Compound & Space group & System & Theory & Electron affinity χ [eV] \\
\hline
Be2ZnTe3 & Cc & (010) surface, 12.2 Å film & HSE06 & 3.1 \\
barium zinc chloride BaZnCl$_{4}$ & Pbcn, #60 & (001) slab, 6.8 Å thick layer & PBEsol & 3.0 \\